| compound | system | method | shortest bond length C-H [Å] | longest bond length C-H [Å] | shortest bond length C-C [Å] | longest bond length C-C [Å] | height above the adsorbate-free surface's top heavy atom [Å] |
|---|---|---|---|---|---|---|---|
| α-cristobalite SiO2(101) surface with 4.9 single silanol groups per nm² | C atom (in a molecule with no bond to the surface; bonded to 2 H and 2 C) of intact adsorbed EtCOOH, surface coverage 0.61 nm⁻² | r²SCAN+rVV10 | 1.09 | 1.10 | 1.50 | 1.52 | 2.0 |